First-principles data

With HISS, we obtain for one F atom replacing one O atom in a-InGaZnO4 at a reduced density of 5.53 g/cm³ (oxygen site, original nearest neighbors: Zn 1.96 Å, In 2.05 Å, In 2.07 Å) (remark: a learned potential made the glass; not checked against measurements; one site in one model; the ion has left its site, so it's more like an interstitial near a neutral vacancy) a transition level ε(+/−) measured down from the CBM of 0.20 eV.
With DD-PBE0, we obtain for the N dopant at the O site of amorphous Ga-Zn-O with cation ratio Ga:Zn = 5:1 (in place of an O atom that had three Ga nearest neighbors at 1.82, 1.84 and 1.95 Å) (remark: a learned potential made the glass; not checked against measurements, and a related check on crystals missed; a single hole may be bound too weakly; one site in one model; may include the glass's own relaxation; includes a lasting rearrangement of the glass) a transition level ε(+/0) measured down from the CBM of 1.03 eV and a transition level ε(+/0) measured from the VBM of 3.62 eV.